First-principles data

| compound | symmetry | system | functional | remark | result |
|---|---|---|---|---|---|
| 4H-CSi | - | magnesium–germanium complex (Mg_Si–Ge_Si), Si_h–Si_k site pair, M(q = +1) = 3 μ_B, M(q = 0) = 2 μ_B | DD-r2SCAN | the pair isn't bound at some charges | ΔQ (+1/0) 0.80 amu^½ Å; maximum atomic displacement between charge states +1 and 0 0.06 angstrom |
| ordered Hf0.5Zr0.5O2 | Pc | vacancy–scandium complex (V_O–Sc_Hf), on the O sublattice with 2 Hf and 2 Zr neighbours, average bond length 2.19 Å, total magnetization 1 μB for q = -2 and 0 μB for q = -3, in a metastable structure at q = -3 | DFT-HSE06 | the pair isn't bound at some charges | ΔQ (-2/-3) 1.85 amu^½ Å; maximum atomic displacement between charge states -2 and -3 0.11 angstrom |
| alpha-GaN | - | hydrogen–fluorine complex (H_i–F_N), spin magnetic moments of 0 and 1 μB in charge states +3 and +2, respectively | DFT-r2SCAN | one charge is never the lowest (negative U); the pair isn't bound at some charges | ΔQ (+3/+2) 3.33 amu^½ Å; maximum atomic displacement between charge states +3 and +2 0.63 angstrom |
| cubic diamond (C) | - | substitutional scandium, spin magnetic moments of 1 and 0 μB in charge states 0 and -1, respectively | HISS | - | ΔQ (0/-1) 2.50 amu^½ Å; maximum atomic displacement between charge states 0 and -1 0.33 angstrom |